DFT (r2SCAN) predicts that NaNb2O5 (Cmcm, #63) has a formation enthalpy of -2.69 eV atom⁻¹.